DFT results

According to hybrid DFT (HSE06), trigonal CdPb3Zn4Se8 in P3m1 has a calculated Eg of 0.8 eV.
According to DFT (r2SCAN), Hf4NbCrN6 in Amm2 (remark: doubtful: two programs disagree under PBEsol) has a spin polarization near EF of 11.62 % and a largest local spin magnetic moment μ_spin of 2.855 μ_B.
According to DFT (r2SCAN), orthorhombic Ag2B in Immm (under an applied pressure of 4 GPa) has a ρ of 8.835 g cm⁻³, a mean distance to the closest neighbouring atom of 2.398 Å and an average of the 3 shortest interatomic distances from the Ag site of 2.399 Å.
At the hybrid DFT (HSE06) level, BaScCuSe3 in Cmcm (-1.5% uniaxial strain along [100]) shows a calculated Eg of 1.4 eV.
At the DFT (r2SCAN) level, monoclinic Cd2LuSbO6 in C2/m shows a ρ of 8.023 g cm⁻³, a mean distance to the closest neighbouring atom of 2.047 Å, an a-axis lattice constant of 9.705 Å, a lattice parameter b of 5.779 Å, a lattice parameter c of 5.545 Å and a β (conventional cell) of 124.7 °.
According to r2SCAN+D3(BJ), trigonal Hf2SnS5Se in P3m1 (under biaxial strain of +3% in the (0001) plane) has a volume of 24 Å³/atom.
According to DFT (r2SCAN), Zr3C in P6322 has a shear modulus (VRH average) of 59.70 GPa, an E_Hill of 155.0 GPa, an elastic stiffness coefficient c11 of 214.3 GPa, an elastic stiffness coefficient c12 of 88.70 GPa, an elastic stiffness coefficient c13 of 81.40 GPa and an elastic stiffness coefficient c33 of 219.0 GPa.
According to DFT-PBEsol, Mn3FePt4 in P4/mmm (remark: not the ground state) has an E_f of -0.2 eV/atom.
At the BEEF-vdW level, tetragonal La2CdZnSb2O2 in P-4m2 shows an elastic stiffness coefficient c33 of 66.37 GPa, an elastic stiffness coefficient c44 of 12.56 GPa, a ν (Hill average) of 0.314, a polycrystalline longitudinal elastic wave velocity vl of 3.574 km s⁻¹, an aggregate shear-wave velocity VS of 1.861 km s⁻¹ and a Debye temperature derived from elastic moduli of 217.9 K.
At the optPBE-vdW level, CdMg2ZnS4 in P3m1 shows a Debye temperature derived from elastic moduli of 296.2 K.
According to DD-RSH-CAM, rhombohedral Na4CdAs2 in R-3m (under biaxial strain of +1.2% in the (0001) plane) has a calculated lowest direct bandgap of 1.544 eV.
According to SOGGA, monoclinic Cd2Sn2PSb3 in C2 (under biaxial strain of +1.2% in the (001) plane) has an E_strain of 1.833 meV atom⁻¹ and a ⟨σ∥⟩ (tension positive) of 0.808 GPa.
At the DFT-PBEsol level, CdAu4As2 in R-3m shows a calculated Eg of 0.0 eV.
At the r2SCAN+rVV10 level, SrFeSn2Ge in I4mm shows a volume of 23 Å³/atom.
According to HSE06+D3, triclinic C8H8OSe2 in P-1 (under an applied pressure of 0.5 GPa) has a volume of 11 Å³/atom.
At the DFT-PBEsol level, cubic VFeCoGa in F-43m (under uniaxial strain of +0.8% in the [001] direction) shows a local orbital moment on the most magnetic species of 0.004 μ_B, an E_strain of 0.160 meV atom⁻¹ and a uniaxial stress (tension positive) of 0.543 GPa.